Crystal & Functional & Remark & Activation energy (Ea) relative to the adsorbed reactant state [eV] \\
\hline
CH2CHCHC(a) → CHCHCHC(a) + H(a) on the Ru(10-11) facet & r²SCAN+rVV10//rev-vdW-DF2 & the same calculation in rev-vdW-DF2 missed its lab check & 0.40 \\